Computed values

Q: What does revTPSS give for ilmenite-type LiTaO3 (R-3)?
A: The m_h* (harmonic average over directions) is 1.642 m_e.

Task: estimate the GW (G₀W₀@PBE) result for hexagonal BN.
Answer: computed band gap E_g 4.9 eV
When it is measured, the band gap is 6.0 eV (hexagonal, direct).

Q: What does r2SCAN meta-GGA give for Ti3NbB4 (Pm)?
A: The N(E) within ~0.2 eV of E_F is 0.427 states/eV per atom.

Q: What does GGA-PBE give for antifluorite Na2Se (Fm-3m) (-1% uniaxial strain along [001]) (remark: without LO-TO splitting)?
A: The highest phonon wavenumber at q = 0 (without LO–TO splitting) is 183 cm-1.

Q: What does GGA-PBEsol give for a freestanding sheet of HgBiSe2S?
A: The E_vac − E_VBM is 5.2 eV.

Task: estimate the GGA-PBEsol result for Ge3Si3N8 (Pm) (+4.5% shear strain between [100] and [010]).
Answer: average nearest-neighbour interatomic distance 1.763 angstrom, minimum distance from N to its nearest neighbors 1.732 angstrom and longest N bond length in the first coordination shell 1.869 angstrom

Task: estimate the PBE+D3(BJ) result for VTaSe4 (P-6m2) (+0.8% biaxial strain in the (0001) plane).
Answer: net magnetization 0.2 μB per atom

Q: What does revTPSS give for Ag3Co (Imm2) (on the lattice of Ru3Co)?
A: The N(E) within ~0.2 eV of E_F is 0.816 states/eV per atom, the average Fermi velocity is 3.008 10⁵ m/s, the spin polarisation near the Fermi level is -65.88 % and the largest on-site spin moment is 1.476 μ_B.

Q: What does GGA-PBE give for In2GaSb3 (P-3m1)?
A: The N(E) within ~0.2 eV of E_F is 0.621 states/eV per atom.

Task: estimate the GGA-PBEsol result for Ag4Cu3In3 (Amm2) (at 20 GPa).
Answer: volume per atom 15 Å³ per atom

Q: What does PET-OMat-S (machine-learned potential) give for Cd2ZnS2Se (I-4m2) (+1% biaxial strain in the (001) plane, other dimensions held)?
A: The E(ε) − E(0) is 1.760 meV/atom and the ⟨σ_∥⟩ (tension positive) is 1.096 GPa.

Task: estimate the GGA-PBE result for Sn8S2Se3Te3 (Pmm2).
Answer: lattice parameter a 4.347 angstrom, unit cell dimension b 8.690 angstrom, unit cell dimension c 12.57 angstrom, crystal density 5.710 g/cc, average nearest-neighbour interatomic distance 2.890 angstrom and minimum distance from Te to its nearest neighbors 3.036 angstrom